DFT results

ordered Cd0.75Hg0.25S0.75Se0.25 (0 1 0) (Cm, no. 8) (thickness t = 6.3 Å) was studied in r2SCAN+D4 (remark: doubtful: it includes the strain energy of another functional's geometry), where its surface energy per unit area equals 0.45 J/m^2.